Computed values

Within r2SCAN+rVV10, polar orthorhombic (Pca21) Hf0.5Zr0.5O2 with Ce on 6.25% of the cation sites ((001) film at +3% biaxial strain, one quasi-random Hf15Zr15Ce2O64 cell, single domain, axis 1 the long one and 3 along the polarization as counted from fluorite) (remark: not checked against measurements) is found to have a piezoelectric constant d33,f of a clamped film (along its normal) of -8.23 pm/V.

Sc-doped polar orthorhombic Hf₀.₅Zr₀.₅O₂ (Pca2₁) with Sc on 12.5% of cation sites and charge-compensating vacancies on 3.12% of O sites ((111) layer strained biaxially by -2%, random alloy modelled by a single Hf₁₄Zr₁₄Sc₄O₆₂ SQS, no domain walls, long axis as 1 and polarization direction as 3, fluorite taken as the nonpolar reference) was studied in DFT (r2SCAN) (remark: not checked against measurements; the polar phase is strongly distorted; functionals disagree widely), where its piezoelectric constant d33,f of a clamped film (along its normal) equals -2.49 pm/V.